Simulation summary

MoNi intermetallic (P4/mmm, tetragonal) (+1.6% biaxial strain in (001), no Poisson relaxation) was studied in r²SCAN, where its theoretical E_g equals 0.00 eV.
Within HSE, ReSTe (F-43m) is found to have a theoretical E_g of 0.55 eV.